DFT results

Formula  Symmetry  System  Theory  Remark  Result
Sr2HfTiO6 (strontium hafnium titanium oxide)  Pmm2  -2.4% biaxial strain parallel to (001)  DFT-PBEsol  doubtful  reciprocal of the direction-averaged inverse hole effective mass 1.354 mₑ
CsYHgSe3 (cesium yttrium mercury selenide)  Cmcm  -1% biaxial strain parallel to (001)  DFT-PBEsol  -  reciprocal of the direction-averaged inverse hole effective mass 0.393 mₑ; strain energy 1.211 meV atom⁻¹; average in-plane normal stress (+ tensile, − compressive) -0.610 GPa
ZrSiC2  P63mc  -2% biaxial strain parallel to (0001)  revPBE  -  reciprocal of the direction-averaged inverse hole effective mass 0.591 mₑ
InAlO3 (indium aluminum oxide)  C2/m  -  DFT (LDA)  doubtful  reciprocal of the direction-averaged inverse hole effective mass 0.917 mₑ
AlB3N4  Pmm2  at a pressure of 1.5 GPa  vdW-DF2  doubtful  reciprocal of the direction-averaged inverse hole effective mass 1.199 mₑ
Al4PAs3  Pmm2  -  DFT (r2SCAN)  doubtful  reciprocal of the direction-averaged inverse hole effective mass 0.284 mₑ
Sn2SiGeO8  Immm  +1% biaxial strain in the (001) plane  DFT-PBE  -  reciprocal of the direction-averaged inverse hole effective mass 1.427 mₑ; strain energy 3.653 meV atom⁻¹; average in-plane normal stress (+ tensile, − compressive) 5.800 GPa
BaCaHf2O6 (barium calcium hafnium oxide)  P4/mmm  -  DFT-PBE  doubtful  reciprocal of the direction-averaged inverse hole effective mass 1.225 mₑ
sulvanite-type TaCu3S4  -  -  DFT-PBEsol  -  reciprocal of the direction-averaged inverse hole effective mass 0.756 mₑ
cubic TaBiBa2O6  -  +3% strain along [111], no Poisson relaxation  DFT-PBEsol  -  reciprocal of the direction-averaged inverse hole effective mass 0.369 mₑ; strain energy 6.960 meV atom⁻¹; axial stress under uniaxial loading (tensile positive) 4.336 GPa
Na2GaAlO4 (sodium gallium aluminum oxide)  C2/m  -  RPBE  doubtful  reciprocal of the direction-averaged inverse hole effective mass 1.528 mₑ
VReS4 (vanadium rhenium sulfide)  -  two-dimensional (2D) nanosheet, under an in-plane biaxial strain of +1%  AM05  -  reciprocal of the direction-averaged inverse hole effective mass 2.852 mₑ; strain energy 2.856 meV atom⁻¹; avg. in-plane σ2D (tension > 0) 1.602 N/m
trigonal Cr2NaK3O8  -  -  DFT-PBEsol  doubtful  reciprocal of the direction-averaged inverse hole effective mass 4.309 mₑ
WSSe  -  sheet, +1% uniaxial strain along a shortest lattice vector  GFN1-xTB (tight binding)  -  reciprocal of the direction-averaged inverse hole effective mass 0.724 mₑ; strain energy 1.016 meV atom⁻¹; uniaxial membrane stress (negative in compression) 1.054 N/m
Li2BiVO6 (lithium bismuth vanadium oxide)  R3  in the unit cell of Li2BiNbO6  DFT-PBEsol  doubtful  reciprocal of the direction-averaged inverse hole effective mass 1.604 mₑ
Al4InAs3Sb2  R3m  -  DFT-PBE  -  reciprocal of the direction-averaged inverse hole effective mass 0.199 mₑ
fluorite CdF2  Fm-3m  at 8 GPa  DFT-PBEsol  -  reciprocal of the direction-averaged inverse hole effective mass 2.820 mₑ
Al6P3As2Sb  C2  [010], [001] shear strain component = +3.6%  DFT-PBE  -  reciprocal of the direction-averaged inverse hole effective mass 0.277 mₑ
Ta2O5 (tantalum oxide)  Pbam  +2.4% biaxial strain parallel to (010)  DFT (LDA)  doubtful  reciprocal of the direction-averaged inverse hole effective mass 5.438 mₑ
GeSSe  C2  ordered variant in C2  DFT (LDA)  -  reciprocal of the direction-averaged inverse hole effective mass 0.511 mₑ
Ga4Al2P3As3  P1  -  DFT (r2SCAN)  -  reciprocal of the direction-averaged inverse hole effective mass 0.225 mₑ
SnTi2GeO8  Cmm2  -  DFT-PBEsol  -  reciprocal of the direction-averaged inverse hole effective mass 1.626 mₑ
TiGeN2O  Cm  +1.5% shear strain between [001] and [010]  revPBE  -  reciprocal of the direction-averaged inverse hole effective mass 1.532 mₑ
GaAlP2 (gallium aluminum phosphide)  P-4m2  -  DFT-PBE  -  reciprocal of the direction-averaged inverse hole effective mass 0.278 mₑ